Calculated properties

At the r2SCAN+rVV10 level, the (001) face of C1 Y3 (space group Immm, #71) (outermost layer Y, subsurface YC) shows a surface relaxation Δz of the outer Y atoms (relative to the slab center, outward positive) of -0.08 Å. According to r2SCAN+U, the (001) face of B1 Co1 F5 (space group C2/c, #15) (outermost layer half a plane of Co, subsurface F) has a surface relaxation Δz of the outer Co atoms (relative to the slab center, outward positive) of -1.55 Å. At the r2SCAN+U level, the (100) surface of BaFeF4 (space group Cmc21) (ending in half a plane of BaFeF4 over BaFeF4) shows a surface relaxation Δz of the outer Fe atoms (relative to the slab center, outward positive) of -0.16 Å and a surface relaxation Δz of the outer Ba atoms (relative to the slab center, outward positive) of -0.11 Å. According to r²SCAN, the (131) face of Ge1 La1 Pd1 Sn1 (space group Cmcm, #63) (outermost layer Pd, subsurface LaSn) has a surface relaxation Δz of the outer Pd atoms (relative to the slab center, outward positive) of -0.60 Å. At the r²SCAN level, the (110) surface of NaY(PO4)F (space group C2/m) (ending in F over O) shows a surface relaxation Δz of the outer F atoms (relative to the slab center, outward positive) of 0.45 Å. At the r²SCAN level, the (0001) face of anti-CdI2-type dititanium oxide (space group P-3m1, #164) (outermost layer half a plane of O, subsurface Ti) shows a surface relaxation Δz of the outer O atoms (relative to the slab center, outward positive) of -0.29 Å. According to r²SCAN, the (10-11) face of Fe6 Si1 (space group R-3m, #166) (outermost layer half a plane of Si, subsurface Fe) has a surface relaxation Δz of the outer Si atoms (relative to the slab center, outward positive) of -0.23 Å. At the r²SCAN level, the (001) surface of SrBi6O4(PO4)4 (space group P-1) (ending in Bi over O) shows a surface relaxation Δz of the outer Bi atoms (relative to the slab center, outward positive) of -0.31 Å. At the r2SCAN+rVV10 level, the (10-12) face of Au1 Ba1 Sb1 (space group P6_3/mmc, #194) (outermost layer AuSb, subsurface 2 Ba) shows a surface relaxation Δz of the outer Au atoms (relative to the slab center, outward positive) of -0.46 Å and a surface relaxation Δz of the outer Sb atoms (relative to the slab center, outward positive) of 0.00 Å. According to r²SCAN, the (102) surface of KNbF6 (space group P42/mcm) (ending in F over F and F) has a surface relaxation Δz of the outer F atoms (relative to the slab center, outward positive) of 0.00 Å. At the r²SCAN level, the (0001) face of Ir3 La2 Mn1 (space group R-3m, #166) (outermost layer half a plane of Mn, subsurface La) shows a surface relaxation Δz of the outer Mn atoms (relative to the slab center, outward positive) of -0.18 Å. At the r²SCAN level, the (110) face of rock-salt hafnium nitride (outermost layer HfN, subsurface HfN) shows a surface relaxation Δz of the outer Hf atoms (relative to the slab center, outward positive) of -0.03 Å and a surface relaxation Δz of the outer N atoms (relative to the slab center, outward positive) of -0.12 Å. According to r²SCAN, the (0001) face of Ba1 La1 Pt2 Zn2 (space group P-3m1, #164) (outermost layer half a plane of Ba, subsurface Zn) has a surface relaxation Δz of the outer Ba atoms (relative to the slab center, outward positive) of -0.39 Å. At the r²SCAN level, the (110) face of Ba4 Si23 (space group Pm-3n, #223) (outermost layer half a plane of BaSi, subsurface Si) shows a surface relaxation Δz of the outer Ba atoms (relative to the slab center, outward positive) of -0.14 Å and a surface relaxation Δz of the outer Si atoms (relative to the slab center, outward positive) of 0.00 Å. According to r²SCAN, the (10-11) surface of Au2Ga2Sn (space group P63/mmc) (ending in Ga over GaSn) has a surface relaxation Δz of the outer Ga atoms (relative to the slab center, outward positive) of -0.03 Å. According to r2SCAN+rVV10, the (100) face of Ba1 Se3 Te1 (space group Pnma, #62) (outermost layer Te, subsurface 3 Se) has a surface relaxation Δz of the outer Te atoms (relative to the slab center, outward positive) of -0.08 Å. At the r²SCAN level, the (110) face of Ca3 S4 Sn1 (space group P4/mmm, #123) (outermost layer Ca3 S4 Sn1, subsurface Ca3 S4 Sn1) shows a surface relaxation Δz of the outer Ca atoms (relative to the slab center, outward positive) of -0.10 Å, a surface relaxation Δz of the outer Sn atoms (relative to the slab center, outward positive) of 0.08 Å and a surface relaxation Δz of the outer S atoms (relative to the slab center, outward positive) of 0.00 Å. At the r²SCAN level, the (11-20) face of In1 Sc2 (space group P6_3/mmc, #194) (outermost layer In1 Sc2, subsurface In1 Sc2) shows a surface relaxation Δz of the outer In atoms (relative to the slab center, outward positive) of 0.00 Å. According to r²SCAN, the (130) face of C2 Si1 Ti4 (space group Cmcm, #63) (outermost layer Si, subsurface Ti) has a surface relaxation Δz of the outer Si atoms (relative to the slab center, outward positive) of 0.18 Å. At the r²SCAN level, the (100) face of C2 N7 O6 Rb1 (space group P-1, #2) (outermost layer half a plane of O, subsurface O) shows a surface relaxation Δz of the outer O atoms (relative to the slab center, outward positive) of -0.07 Å. According to r²SCAN, the (100) face of lanthanum disulfide (space group Pnma, #62) (outermost layer half a plane of S, subsurface half a plane of S, LaS, LaS and S) has a surface relaxation Δz of the outer S atoms (relative to the slab center, outward positive) of -0.12 Å. According to r²SCAN, the (10-11) surface of Al2(HPO3)3 (space group P63/m) (ending in H over O and AlPO) has a surface relaxation Δz of the outer H atoms (relative to the slab center, outward positive) of 0.08 Å. At the r2SCAN+rVV10 level, the (110) face of Cl6 Cs2 Ta1 (space group Fm-3m, #225) (outermost layer 2 Cl, subsurface Cs2TaCl2) shows a surface relaxation Δz of the outer Cl atoms (relative to the slab center, outward positive) of 0.03 Å. At the r²SCAN level, the (130) face of Hf1 La4 N5 (space group I4, #79) (outermost layer N, subsurface La4HfN3) shows a surface relaxation Δz of the outer N atoms (relative to the slab center, outward positive) of -0.33 Å. According to r²SCAN, the (010) surface of CaV4O10 (space group Pmm2) (ending in half a plane of O over VO) has a surface relaxation Δz of the outer O atoms (relative to the slab center, outward positive) of -0.23 Å. According to r²SCAN, the (20-1) face of Co1 Sc2 Si2 (space group C2/m, #12) (outermost layer Sc, subsurface ScSi) has a surface relaxation Δz of the outer Sc atoms (relative to the slab center, outward positive) of -0.16 Å. According to r²SCAN, the (010) face of Cu2 S3 Se1 Si1 Zn1 (space group Cm, #8) (outermost layer CuS, subsurface ZnSiSeS) has a surface relaxation Δz of the outer S atoms (relative to the slab center, outward positive) of 0.17 Å and a surface relaxation Δz of the outer Cu atoms (relative to the slab center, outward positive) of -0.55 Å. At the r²SCAN level, the (110) surface of clinopyroxene CaZnGe2O6 (space group C2/c) (ending in GeO2 over O) shows a surface relaxation Δz of the outer Ge atoms (relative to the slab center, outward positive) of 0.05 Å. At the r2SCAN+rVV10 level, the (100) surface of LiLaBi2 (space group P4/nmm) (ending in LiLaBi2 over LiLaBi2) shows a surface relaxation Δz of the outer Li atoms (relative to the slab center, outward positive) of -0.16 Å, a surface relaxation Δz of the outer La atoms (relative to the slab center, outward positive) of -0.30 Å and a surface relaxation Δz of the outer Bi atoms (relative to the slab center, outward positive) of 0.04 Å. According to r²SCAN, the (001) face of Ca3 P4 Pd2 (space group C2/m, #12) (outermost layer P, subsurface Ca) has a surface relaxation Δz of the outer P atoms (relative to the slab center, outward positive) of -0.16 Å. According to r²SCAN, the (110) face of titanium orthosilicate (space group F-43m, #216) (outermost layer O, subsurface TiSiO2) has a surface relaxation Δz of the outer O atoms (relative to the slab center, outward positive) of -0.08 Å. At the r²SCAN level, the (0001) surface of Mg3Au (space group P-3c1) (ending in 3 Mg over Mg) shows a surface relaxation Δz of the outer Mg atoms (relative to the slab center, outward positive) of -0.06 Å.